Computed values

thermal ALD of W on W(110) from WOCl4, then (CH3)3CNH2 (doses: 10 Pa for 2 s then 100 Pa for 10 s, with 5 s purges) was studied in a mean-field microkinetic model on optB88-vdW//rev-vdW-DF2 (worse than guessing on published processes) (remark: this model missed its lab check; no growth of W, with solid WCl2 favoured; that may be false, as this functional puts deposition too far uphill), where its net W growth per cycle (300 °C) equals 0.00 atoms/nm².